DFT results

compound	symmetry	theory	result
Ag₂C₂N₂TeS	Pmn2₁	PET-MAD-S 1.6 (machine-learned potential)	highest zone-centre vibration of the computed cell 2118 cm⁻¹; energy of mixing from AgCNS and AgCNTe in the Pnnm structure 12.71 meV/atom
Ga₂Al₆N₄SbAs₃	Cm	PET-OMat-S (machine-learned potential)	highest zone-centre vibration of the computed cell 739.5 cm⁻¹
Ni2Co5CuAl8	Amm2	EAM (force field)	highest zone-centre vibration of the computed cell 343.0 cm⁻¹
MgHg₄Se₃STe	C222₁	SevenNet-0+D3(BJ) (machine-learned potential)	highest zone-centre vibration of the computed cell 329.4 cm⁻¹; energy of mixing from MgHg4S4Te and MgHg4Se4Te in the I-4m2 structure -13.89 meV/atom
Ba₂Ag₂Cu₂SeS₃	Cm	MACE-MPA-0 (machine-learned potential)	highest zone-centre vibration of the computed cell 353.7 cm⁻¹
TaAlCoCu₃	R3m	PET-OMat-S (machine-learned potential)	highest zone-centre vibration of the computed cell 391.3 cm⁻¹
Ca₃Pt₃NiPd₂Ge₆	F222	MACE-MPA-0 (machine-learned potential)	highest zone-centre vibration of the computed cell 206.8 cm⁻¹
GeBiTe3	P-31m	PBEsol+D3	highest zone-centre vibration of the computed cell 286.3 cm⁻¹
La4AlGa3O12	P-1	r2SCAN	highest zone-centre vibration of the computed cell 732.1 cm⁻¹; Poisson's ratio (Hill average) 0.297; longitudinal speed of sound in a polycrystal 6.613 km/s; transverse speed of sound in a polycrystal 3.554 km/s; elastic Debye temperature 522.4 K
LaTiSnO₆	I4̄	MACE-MPA-0 (machine-learned potential)	highest zone-centre vibration of the computed cell 721.2 cm⁻¹
Sr₂SnPbH₁₂	R3̄	SevenNet-l3i5 (machine-learned potential)	highest zone-centre vibration of the computed cell 1772 cm⁻¹
vacancy-ordered double perovskite Rb₂SnCl₆	-	r2SCAN	highest zone-centre vibration of the computed cell 308.0 cm⁻¹